First-principles data

We ran transition-state theory on optB88-vdW//r2SCAN+rVV10 (no better than guessing on published processes) on the initial uptake of tricarbonyl(trimethylenemethane)ruthenium after the inhibitor 3-hexyne (100 Pa; a full layer wherever it stays) on clean (0001) surface of ruthenium in comparison with amorphous SiO2 bearing 4.1 OH per square nanometer (precursor gas at 10 Pa) (remark: r2SCAN+rVV10 missed its lab check on sticking probabilities; first steps on ideal surfaces, not a film's selectivity; one patch of a glass that a learned potential made; the limits are for a further step that takes 1 s or no time; the reference surface relaxed to a lower form; the slab has a lower form; this approach missed its lab check on selectivity; uptake on Ru(0001) is rough) and found that its lower limit of log10 of the uptake rate on Ru(0001) over that on SiO2 (250 °C) is -14.1, its lower limit of log10 of the uptake rate on Ru(0001) over that on SiO2 (350 °C) is -11.8, its upper limit of log10 of the uptake rate on Ru(0001) over that on SiO2 (250 °C) is -11.8 and its upper limit of log10 of the uptake rate on Ru(0001) over that on SiO2 (350 °C) is -7.8.